DFT results

Calculations on Mg2AlO2(BO3) [Pbam] with r2SCAN yield an E_form of -3.02 eV per atom.

Calculations on monoclinic SnAsSe4 [C2/m] with r2SCAN+rVV10 yield a reflectance at a wavelength of 450 nm of 38 %, a reflectance at a wavelength of 550 nm of 34 %, a reflectance at a wavelength of 633 nm of 30 % and a reflectance at a wavelength of 650 nm of 30 %.